At the DFT-PBE level, Al2SbAs (space group Pca21) (2 + 2 superlattice) shows an electron effective mass of 0.17 electron masses. At the DFT-r2SCAN level, Sn2GeSiO8 (space group Pm) shows an electron effective mass of 0.26 electron masses. According to DFT-PBEsol, Cd4S2TeSe (space group P-4m2, No. 115) ((1,1) superlattice) has an electron effective mass of 0.06 electron masses. According to DFT-r2SCAN, In2IBr (space group Amm2) (1 + 1 superlattice) has an electron effective mass of 0.25 electron masses. According to r2SCAN+D3(BJ), Mo2W2S4Se3Te (space group Pm, No. 6) ((2,2) superlattice) has an electron effective mass of 0.63 electron masses. At the DFT-PBEsol level, Pb2HfZrO6 (space group P4mm) (1 + 1 superlattice) shows an electron effective mass of 0.32 electron masses. According to DFT-PBEsol, chalcopyrite silver aluminium selenide has an electron effective mass of 0.12 electron masses. According to DFT-PBEsol, MgCdS2 (space group I-42d, No. 122) has an electron effective mass of 0.21 electron masses. According to DFT-PBEsol, InGaSeS (space group Pm, No. 6) ((3,3) superlattice) (remark: doubtful: the k-points may have missed a band edge, or a crossing of bands) has an electron effective mass of 0.27 electron masses. According to DFT-PBE, MoWO6 (space group R-3m) (2 + 2 superlattice) (remark: doubtful: the gap is so narrow that the bands may be inverted) has an electron effective mass of 0.22 electron masses. At the DFT-PBEsol level, ScAlB2N4 (space group P3m1, No. 156) ((2,2) superlattice) shows an electron effective mass of 1.29 electron masses. At the LDA+U level, 2H-CuGaO2 (space group P63/mmc) shows an electron effective mass of 0.42 electron masses.